1. D03 Ta₃W in Fm-3m: r²SCAN plasma frequency anisotropy ω_p,mid/ω_p,max along the principal axes 1, fraction of incident solar radiation absorbed by a flat surface 34 %, daylight transmittance at a film thickness of 200 nm 0.00 %, plasmonic quality factor −ε_1/ε_2 at 555 nm 0.00, reflectance R at λ = 555 nm 45 %, reflectance difference between polarizations at 555 nm 0 points
2. Fe3GaC in Pm-3m, (11-20) surface: r²SCAN E_vac − E_F 4.38 eV
3. YPd in Pnma: phonons alone in r²SCAN, at 300 K electronic mean free path ℓ at T = 300 K 6.4 nm
4. trigonal RbCu₃Se₂ (rubidium copper selenide) in P-3m1, temperature: 600, bands: hse06, doping: 19: Boltzmann transport with scattering in proportion to the density of states (r²SCAN's bands fitted to HSE06's, with spin-orbit coupling) S (n_e = 10¹⁹ cm⁻³, T = 600 K, τ⁻¹ ∝ DOS) -282 μV/K, thermopower at 600 K for 10¹⁹ cm⁻³ hole doping with a scattering rate proportional to the density of states 321 μV/K
5. orthorhombic Na₃Cd₂In₉ intermetallic in Immm, (013) face: r²SCAN+rVV10 E_vac − E_F 3.52 eV
6. orthorhombic CaCu₁₀Zn₂ intermetallic in Fmmm, (101) face: r²SCAN E_vac − E_F 4.03 eV
7. CrMnB3 in Cmcm: r²SCAN, harmonic ω_max (r2SCAN) 960 cm⁻¹, lowest cell-doubling phonon frequency (r2SCAN, negative if imaginary) 98 cm⁻¹, r2SCAN ratio of the top to the bottom of the first phonon gap (1 if gapless) 1.23, volumetric lattice heat capacity C_V/V at 298 K from r2SCAN harmonic phonons 3.345 MJ/(m³·K)
8. TiO in P-62m: r²SCAN calculated density 5.17 g/cm^3, energy above the lowest-energy combination of other phases -70 meV atom⁻¹, cohesive energy 6.55 eV atom⁻¹, density of states at the Fermi energy 0.09 per eV per atom [expt.: TiO (phase not stated): density = 4.93 g/cm³, cohesive energy = 1238.8 kJ/mol (enthalpy of atomisation at 298.15 K)]
9. MnCo3Ga4 in Cm: r²SCAN rigidity modulus 51 GPa, Young's modulus 135 GPa
10. YF3 in P-3c1: HSE calculated minimum vertical gap between the valence and conduction bands 10.02 eV
11. orthorhombic KSrNb₂O₆F in Ima2, temperature: 300: HSE lattice thermal conductivity along the most conductive direction at 300 K from the Boltzmann transport equation with HSE06 2.53 W/(m K), average isotopically pure lattice thermal conductivity at 300 K (BTE, HSE06) 2.05 W/(m K), proportion of heat-carrying phonon scattering due to 4-phonon interactions at 300 K (Peierls-Boltzmann equation, HSE06 hybrid functional) 13.8 %, cutoff MFP giving half of the total lattice thermal conductivity at 300 K by the BTE with the HSE06 hybrid functional 3.4 nm, HSE06 lattice thermal conductivity in the a direction at 300 K from the phonon BTE 2.53 W/(m K), BTE-calculated LTC along the b axis at 300 K using HSE06 1.91 W/(m K)
12. Co3Pd4 in R-3m: GGA-PBEsol bulk modulus B_0 214 GPa